Calculations on Cd5Se4Te in R3m (+1% biaxial strain in the (11-20) plane) with GGA-PBEsol yield a strain energy of 1.136 meV/atom and a ⟨σ_∥⟩ (tension positive) of 0.737 GPa.
Calculations on Nb5TaC3Te6 in #8 (at the lattice parameters of TaNb5C3Se6) with HSE06+D3(BJ) yield a computed bandgap energy of 0.00 eV.